Computed values

formula & symmetry & functional & result \\
\hline
Li$_2$MgPt$_2$O$_6$ & C2/m & r2SCAN & electron effective mass 2.40 electron masses \\
(Cl$_2$)(AsF$_6$) & C2/m & r2SCAN+rVV10 shifted to the HSE06 gap & refractive index at long wavelengths 1.86; electronic permittivity 3.46; refractive index at 589 nm 2.32; birefringence at long wavelengths 0.520; birefringence at 589 nm 1.215; onset of direct absorption at 1 per μm 1.65 eV \\
MnRh$_3$Ge$_2$ & P6$_3$/mmc & r2SCAN & magnetic moment 0.00 μB per atom \\
Ti$_5$VS$_{10}$ & P$\bar{1}$ & r2SCAN & largest spin moment within a sphere 2.03 μB \\
Y4SnGeC & Cmcm & r2SCAN & plasma frequency 1.28 eV; rms Fermi velocity 4.78 ×10⁵ m/s; resistivity times mean free path 155 ×10⁻¹⁶ Ω m²; lowest plasma frequency 1.22 eV; highest plasma frequency 1.37 eV; resistivity times mean free path along best axis 152 ×10⁻¹⁶ Ω m² \\
CsI$_2$ & C2/m & r2SCAN+rVV10 & field gradient Vzz (Cs) 2.50 ×10²¹ V/m²; field gradient's asymmetry (Cs) 0.47; quadrupole coupling size (Cs) 0.207 MHz; highest NQR line (Cs) 0.043 MHz \\
LaFe2Al3 & Cmcm & r2SCAN & field gradient Vzz (La) -12.3 ×10²¹ V/m²; field gradient's asymmetry (La) 0.48; quadrupole coupling size (La) 61.3 MHz; highest NQR line (La) 12.8 MHz; field gradient Vzz (Fe) -5.67 ×10²¹ V/m²; field gradient's asymmetry (Fe) 0.50 \\
BaLaCuTiO$_6$ & Pmma & r2SCAN & elastic constant (C44) 106 GPa; elastic constant (C55) 99.6 GPa; elastic constant (C66) 113 GPa \\